DFT results

PBE gives tetragonal Mo2Ti (I4/mmm) a compression modulus of 194 GPa.